Simulation summary

1. Pt1 Rh1 W2 (Pmm2): DFT-r2SCAN density of states at the Fermi level with spin-orbit coupling 0.47 per eV per atom, E_coh (SOC) 6.60 eV atom⁻¹
2. Cs2UTe3O12 (R-3m): DFT-r2SCAN density of states at the Fermi level with spin-orbit coupling 0.09 per eV per atom
3. Ni1 Pd2 Pt1 (P4mm): DFT-r2SCAN density of states at the Fermi level with spin-orbit coupling 0.76 per eV per atom
4. La1 Pd4 Sn3 Sr2 (P-4m2): DFT-r2SCAN density of states at the Fermi level with spin-orbit coupling 0.49 per eV per atom